DFT results

compound, symmetry, method, remark, mixing energy relative to Sr2Sb2O7 and Ba2Sb2O7 in the Cmcm structure [meV atom⁻¹]
BaSrSb2O7, Amm2, r2SCAN meta-GGA, doubtful: the cell and its end members may not have kept one structure, 6.174